Simulation summary

HfW4Se10 [P-3m1, trigonal] / rev-vdW-DF2 / ΔEf: -0.5 eV/atom